DFT results

rhombohedral BaSr4Al9 (R-3m); GGA-PBE; density: 3.350 g/cm³; mean distance to the nearest neighbour: 2.995 Å; lattice constant a: 5.908 Å; lattice constant c: 35.95 Å; mean distance from Sr to its 14 nearest neighbours: 3.499 Å; mean distance from Ba to its 14 nearest neighbours: 3.841 Å